Computed values

| Crystal | Symmetry | Case | Theory | Remark | Formation energy [eV/atom] |
|---|---|---|---|---|---|
| Ti2Ag3 | I4/mmm | - | LDA | doubtful: it includes the strain energy of another functional's geometry | 0.1 |
| CoAsS | No. 31 | - | revTPSS | doubtful: it includes the strain energy of another functional's geometry | -0.5 |
| Cu3Pb | R-3m | - | PET-OMat-S (machine-learned potential) | - | 0.1 |
| ZrNb2WC4 | R3m | - | OFR2 | - | -0.6 |
| C$_2$H$_4$N$_2$Se$_2$ | No. 14 | - | HSE06+D3(BJ) | doubtful: it includes the strain energy of another functional's geometry | 0.1 |
| PbCd$_3$Se$_2$S$_2$ | No. 1 | P1 order with 68% unlike pairs | PBEsol | - | -0.5 |
| CuAg$_2$In$_2$ | No. 164 | - | BLYP | doubtful: it includes the strain energy of another functional's geometry | 0.1 |
| BaCdH$_4$F$_8$ | No. 22 | - | SevenNet-0+D3(BJ) (machine-learned potential) | - | -2.3 |
| Na2ZnTiTe4 | I-4 | - | vdW-DF-C09 | doubtful: it includes the strain energy of another functional's geometry | -0.6 |
| CaZrSi2O7 | C2 | - | vdW-DF | doubtful: it includes the strain energy of another functional's geometry | -3.2 |
| WPt$_3$Se$_8$ | No. 12 | - | rSCAN | doubtful: it includes the strain energy of another functional's geometry | -0.3 |
| Sr$_3$Li$_2$Zn$_2$Sb$_4$ | No. 164 | - | LDA | doubtful: it includes the strain energy of another functional's geometry | -0.8 |